## orthorhombic PbSi4 [Imm2, no. 44]
DFT (LDA) results
DOS within ~0.4 eV of EF: 0.109 states/eV per atom

## TaNbWMo [F-43m], neutral Mo vacancy, 32-atom cell, from the pure elements
MACE-MPA-0 (machine-learned potential) results
defect formation enthalpy ΔHf: 2.95 eV

## monoclinic ordered MgSb1.5As0.5 [Cm, no. 8]
DFT-PBEsol results
volume per atom: 26.3 Å^3/atom

## Zr4TaNb4V3N4 [I4mm]
SevenNet-l3i5 (machine-learned potential) results
ΔHf: -0.78 eV atom⁻¹

## tetragonal ordered Cd0.2Zn0.8S0.2Se0.8 [I-4m2, no. 119], (1 0 0) facet, 4.0 Å slab
DFT-HSE06 results
IP: 6.19 eV

## monoclinic Cs2HfCl4Br2 [C2/m, no. 12], (1 1 0) facet, 12.7 Å slab
DFT-PBEsol results
γ_surf: 0.10 J m⁻²

## monoclinic RhCu2Zn5 [C2/m, no. 12], neutral vacancy on the rhodium sublattice, 32-atom supercell, elemental reference states
r2SCAN+D3(BJ)+SOC results
remark: doubtful: it includes the strain energy of another functional's geometry
defect formation enthalpy ΔHf: 1.97 eV

## hexagonal MgLa3AlS7 [P6_3, no. 173], sulfur-site phosphorus (site 3 of 3), substitution level 1/14
DFT-PBEsol results
substitutional energy: 2.91 eV

## tetragonal ScNi2P2 [I4/mmm, no. 139], neutral vacancy on the nickel sublattice, 25 atoms per supercell
DFT (LDA) results
DOS within ~0.4 eV of EF: 0.359 states/eV per atom

## MgHf2Ir3 [P4/mmm], (101) surface, 15.0 Å film
DFT-PBEsol results
work function Φ: 3.78 eV

## orthorhombic Mg5Sb [Cmmm, no. 65]
MACE-MPA-0 (machine-learned potential) results
remark: without LO-TO splitting
ω_max(Γ): 205 cm^-1

## tetragonal ZrPd2Si2 [I4/mmm, no. 139], neutral vacancy on the zirconium sublattice, 25 atoms per supercell
DFT-PBEsol results
DOS within ~0.4 eV of EF: 0.558 states/eV per atom

## orthorhombic MgPd2As [Pnma, no. 62], neutral magnesium-on-arsenic antisite, 32-atom supercell, elemental reference states
DFT-PBEsol results
defect formation enthalpy ΔHf: 0.53 eV

## tetragonal Ti3Au4Al [I4/mmm, no. 139], (1 0 0) facet, 6.6 Å slab
DFT-PBEsol results
γ_surf: 1.57 J m⁻²

## monoclinic Al2O3 [Cm, no. 8], neutral vacancy on the oxygen sublattice (2-fold site), 30-atom supercell, O-rich conditions
MACE-MPA-0 (machine-learned potential) results
defect formation enthalpy ΔHf: 5.96 eV

## Rb2OsF6 [Fm-3m], (111) surface, 14.9 Å film
DFT-r2SCAN results
remark: doubtful: the cells may be in different spin or electronic states, so their differences needn't come from the stated change
γ_surf: 0.02 J m⁻²

## InCrO3 [Pnma], (001) surface, 7.7 Å film
r2SCAN+rVV10 results
remark: not the ground state
E_vac − E_CBM: 4.38 eV

## monoclinic BaSrPt2Al3 [Cm, no. 8]
DFT-r2SCAN results
computed energy band gap: 0.00 eV

## trigonal Hf2ZrC3 [P-3m1, no. 164], neutral vacancy on the carbon sublattice (site 3 of 4), 36 atoms per supercell
DFT-HSE06 results
DOS within ~0.4 eV of EF: 0.096 states/eV per atom

## SrIrSi [P213], (001) surface, 9.7 Å film
SOGGA results
work function Φ: 2.20 eV

## trigonal Sr2Ni3 [P-3m1, no. 164], (10-10) facet, 14.0 Å slab
AM05 results
work function Φ: 1.88 eV

## Ru2NiCu [P4/mmm], Li substituting for Cu, 1 in 9
DFT-r2SCAN results
DOS within ~0.4 eV of EF: 1.157 states/eV per atom

## tetragonal Y2AuCu4Ga3 [P-4m2, no. 115], neutral vacancy on the copper sublattice (site 1 of 3), 30-atom supercell, elemental reference states
DFT-HSE06 results
remark: doubtful: it includes the strain energy of another functional's geometry
defect formation enthalpy ΔHf: 0.65 eV

## rhombohedral Rh2ZnSn4 [R-3m, no. 166]
DFT-r2SCAN results
DOS within ~0.4 eV of EF: 0.408 states/eV per atom